Computed values

Crystal; Case; Theory; Remark; Bader charge of Ru (ground state) [e]; Bader charge of Ru (with the core hole, counting its charge) [e]
bare RuAl (110) substrate; "surface Ru atom (bonded to 6 Al and 4 Ru, and to C and Al of the adsorbate; 0.1 Å above the adsorbate-free surface's top heavy atom) beside reacted AlMe2(OiPr) (split into C4H10AlO (on Al and Ru) and CH3 (on Ru)), areal coverage of 1.00 per square nanometer"; r2SCAN on r2SCAN+rVV10 geometries; other products may be lower; -1.76; -1.63
adsorbate-free Ru(0001); "surface Ru atom (bonded to H and 9 Ru, and to Si of the adsorbate; 0.1 Å above the adsorbate-free surface's top heavy atom; one of 3 alike) beside the adsorbed product of the step SiH2* → SiH* + H* (earlier: SiH4 dissociates at its bond to H, then the fragment gives H to the face), areal coverage of 0.99 per square nanometer"; r2SCAN on r2SCAN+rVV10 geometries; "one H had left the Si atom beforehand, which the equation doesn't show; the product may have lower forms"; -0.20; -0.46